Simulation summary

compound	symmetry	case	functional	remark	mean initial-state Ge 2p binding energy shift of 4 atoms at 2.6 Å from the defect centre, relative to the pristine crystal [eV]	mean initial-state Ge 2p binding energy shift of 11 atoms at 4.0 Å from the defect centre, relative to the pristine crystal [eV]
diamond-cubic Ge	Fd-3m	In on Ge's site, at the measured lattice, charge -1	r²SCAN	such values missed their lab check; one k-point can split like atoms by about 0.3 eV	-0.67	-0.25